Calculated properties

With DFT (r2SCAN), we obtain for an O atom (bonded to 1 In, 2 Ga and 1 Zn; 3.75 Å from the defect) at an O vacancy (charge 0; the missing O was bonded to 1 In, 1 Ga and 1 Zn; nearest metals In at 1.4 Å, Ga at 1.6 Å, Zn at 2.3 Å, Zn at 2.8 Å and Zn at 3.0 Å) in InGaZnO4 in the amorphous state (remark: not checked against measurements; a learned potential made the glass; with the core hole its sign may differ) an O 1s XPS binding energy shift (initial-state approximation) referenced to the mean of all O sites in the defect-free film of -0.16 eV and an initial-state O 1s core-level binding energy shift relative to the same atom in the defect-free structure of 0.10 eV.